BaPbSi$_{2}$O$_{6}$ [Amm2, orthorhombic]
functional: PBEsol
electron effective mass m*: 0.49 m_0

Heusler LiAg$_{2}$Sn
functional: PBE
electronic DOS in a window of about ±0.2 eV centered on the Fermi energy: 0.231 states/eV per atom
Fermi velocity averaged over the Fermi surface: 11.97 10⁵ m/s

MgZnSi$_{2}$O$_{6}$ [Cm, monoclinic], (100) plane strained biaxially by +1%
functional: PBEsol
d$_{max}$ from Mg to its first coordination shell: 2.248 angstrom
out-of-plane strain ε$_{⊥}$ for the (100) orientation: -1.379 %

ordered Si$_{0.5}$Ge$_{0.4}$Sn$_{0.1}$ [R3m, rhombohedral], (0001) in-plane biaxial strain of +1.6%, no out-of-plane cell relaxation
functional: GFN1-xTB (tight binding)
E$_{strain}$: 5.845 meV per atom
average in-plane normal stress (+ tensile, − compressive): 2.374 GPa

Ga$_{2}$Al$_{3}$N$_{2}$As$_{3}$ [Cm, monoclinic]
functional: r²SCAN
remark: doubtful: it includes the strain energy of another functional's geometry
E$_{form}$: -0.55 eV/atom

InScAl$_{2}$N$_{4}$ [Pmm2, orthorhombic]
functional: PBE
ρ$_{calc}$: 4.615 g/cm^3
mean nearest-neighbor separation: 1.977 angstrom
a: 3.460 angstrom
unit cell dimension b: 4.527 angstrom
c-axis length: 6.196 angstrom
average distance from the Sc site to its 3 nearest neighbors: 2.139 angstrom

Janus SnSSe [P3m1, trigonal], [11$\bar{2}$0] axis strained uniaxially by +2.4%
functional: PBEsol+D3
E$_{strain}$: 4.013 meV per atom
uniaxial stress (tension positive): 2.241 GPa

ordered CoGe$_{0.25}$Si$_{0.75}$ [Pm, monoclinic], cell parameters taken from Pt$_{4}$GeSi$_{3}$
functional: SCAN
electronic DOS in a window of about ±0.2 eV centered on the Fermi energy: 0.771 states/eV per atom